| Crystal | System | Theory | Zero-point correction to the activation barrier (from the adsorbed state) [eV] | Zero-point correction to the transition-state energy (relative to the separated reactants) [eV] | Zero-point correction to the adsorption energy before reaction [eV] | Zero-point correction to the reaction energy (from the separated reactants to the product) [eV] |
|---|---|---|---|---|---|---|
| (111) surface of silicon with one H atop every top-layer Si atom | etch step Cl2(g) → Cl (on a further Si) + Cl (on a further Si), with the surface's Si-Si and Si-Si parted, and Si-H formed (the first reaction of Cl2 near the Ge-Si back bond of (*Si)GeCl3), 1.15 nm² cell | r²SCAN+rVV10 | -0.01 | 0.01 | 0.02 | 0.03 |